DFT results

Formula & System & Functional & Remark & Result \\
\hline
amorphous Ga-Zn-O with Ga:Zn = 5:1 & H that isn't a hydroxyl's at an O vacancy holding one H (charge 0; with one electron trapped on metals) & LAK on r2SCAN geometries & not checked against measurements; a learned potential made the glass; such forms are almost never the stable ones; some sites may ionize in a larger cell; some sites aren't minima in HSE06 & isotropic ¹H hyperfine coupling (mean over the 3 sites where it's bonded to 1 Ga and 1 Zn) 99 MHz \\
organosilicate glass (SiCOH) with one methyl group to each Si (modelled as Si22C22O33H66) & one Xe atom, at one cell's lowest site, centred 2.66 Å from the nearest atom of the undisturbed glass, closest contact Xe to H 2.84 Å & r2SCAN+rVV10 & not checked against measurements; the glass is a bond-switching model & E_sol (vs. free gas, < 0 if bound) -0.15 eV; E_sol(with ZPE) − E_sol(without ZPE) 0.01 eV \\
pseudomorphic Fe on graphene & 1 ML film & r2SCAN+rVV10 & - & WF 5.00 eV; shortest distance between the first layer and substrate C atoms 3.47 Å; average Bader charge of the first-layer atoms 0.01 e; magnitude of the Hirshfeld spin moment per top-layer atom 2.94 μ_B; top-layer d-band center, εd − EF -1.08 eV \\
MoOCl₄(ads) → MoOCl₃(ads) + Cl(ads) on Mo(110) at a B precoverage of 23.2 nm⁻² & surface cell area 1.12 nm² & rev-vdW-DF2 & this method puts whole depositions too far uphill; an adsorbed state may be short-lived & ΔrE for separately adsorbed species -2.07 eV \\